In2 La1 Rh1 (space group Cmcm) by PBE => modulus of rigidity (G) 25.3 GPa, modulus of elasticity 68 GPa
LuNi2 Laves phase (space group Fd-3m) by r²SCAN => modulus of rigidity (G) 59 GPa, modulus of elasticity 155 GPa
KNaCu2O4 (space group Pmmn) by r²SCAN+rVV10 => modulus of rigidity (G) 21 GPa, modulus of elasticity 56 GPa
Nb2CH (space group P3m1) by r²SCAN => modulus of rigidity (G) 113 GPa, modulus of elasticity 291 GPa
Mg2 O6 W1 Zn1 (space group R3) by r²SCAN => modulus of rigidity (G) 74.2 GPa, modulus of elasticity 194 GPa
K1 Li2 Na1 O2 (space group P4/nmm) by r²SCAN => modulus of rigidity (G) 33 GPa, modulus of elasticity 79 GPa
O1 Rb1 Te2 V2 (space group P4/mmm) by r²SCAN+rVV10 => modulus of rigidity (G) 33.2 GPa, modulus of elasticity 82 GPa
YbBe2N2 (space group Fddd) by PBE => modulus of rigidity (G) 88.7 GPa, modulus of elasticity 225 GPa
B9 Ba3 In1 O18 (space group P6_3/m) by r²SCAN+rVV10 => modulus of rigidity (G) 36 GPa, modulus of elasticity 92 GPa
B4 Co2 Ti3 V1 (space group Cmmm) by r²SCAN => modulus of rigidity (G) 173 GPa, modulus of elasticity 411 GPa
Eu1 Mg1 Pd1 (space group Pnma) by PBE => modulus of rigidity (G) 22 GPa, modulus of elasticity 58 GPa
Na-ordered P2-NaCo2O4 (space group Pmmn) by r²SCAN+rVV10 => modulus of rigidity (G) 53 GPa, modulus of elasticity 136 GPa
Ca1 Ge1 Zn1 (space group P6_3/mmc) by r²SCAN => modulus of rigidity (G) 46.3 GPa, modulus of elasticity 109 GPa
TaON (space group Pnma) by r²SCAN => modulus of rigidity (G) 85 GPa, modulus of elasticity 233 GPa
Al1 Ge2 Y2 (space group Immm) by r²SCAN => modulus of rigidity (G) 56 GPa, modulus of elasticity 138 GPa
Au2 I3 Li1 (space group C2/m) by r²SCAN+rVV10 => modulus of rigidity (G) 5 GPa, modulus of elasticity 14 GPa
VPt2Zn (space group P4/mmm) by r²SCAN => modulus of rigidity (G) 102.9 GPa, modulus of elasticity 268 GPa
FeVO4 (space group P21/c) by r²SCAN+U => modulus of rigidity (G) 24 GPa, modulus of elasticity 62 GPa
Au1 Cs1 O2 (space group Cmcm) by r²SCAN+rVV10 => modulus of rigidity (G) 12 GPa, modulus of elasticity 33 GPa
B6 Eu1 Re2 (space group Immm) by r²SCAN => modulus of rigidity (G) 157 GPa, modulus of elasticity 392 GPa
F2 Ga1 H1 O1 (space group Cc) by r²SCAN+rVV10 => modulus of rigidity (G) 59 GPa, modulus of elasticity 142 GPa
Ag1 Au1 In2 Te4 (space group P-42m) by r²SCAN+rVV10 => modulus of rigidity (G) 10 GPa, modulus of elasticity 26 GPa
α-quartz beryllium difluoride (space group P3_121) by r²SCAN => modulus of rigidity (G) 25.4 GPa, modulus of elasticity 56 GPa
AcAl2Ge2 (space group I4/mmm) by r²SCAN => modulus of rigidity (G) 23 GPa, modulus of elasticity 62 GPa
Al1 B2 Ti2 (space group Cmmm) by r²SCAN => modulus of rigidity (G) 159 GPa, modulus of elasticity 368 GPa
CmHf2Ta2C5 (space group C2/m) by r²SCAN => modulus of rigidity (G) 179.6 GPa, modulus of elasticity 432 GPa
In2 K4 Sb3 Zn3 (space group P3m1) by r²SCAN+rVV10 => modulus of rigidity (G) 15 GPa, modulus of elasticity 39 GPa
tantalum(V) fluoride (space group I4/m) by r²SCAN+rVV10 => modulus of rigidity (G) 26.9 GPa, modulus of elasticity 64.3 GPa
ScMo2Al4 (space group I4/mmm) by r²SCAN => modulus of rigidity (G) 95 GPa, modulus of elasticity 233 GPa
Ga2 K1 Rb1 Tl1 (space group I4/mmm) by r²SCAN => modulus of rigidity (G) 14 GPa, modulus of elasticity 35 GPa
B2 Co1 La1 Os1 (space group I-4m2) by r²SCAN => modulus of rigidity (G) 68 GPa, modulus of elasticity 175 GPa
rock-salt lanthanum mononitride by PBE => modulus of rigidity (G) 67 GPa, modulus of elasticity 171 GPa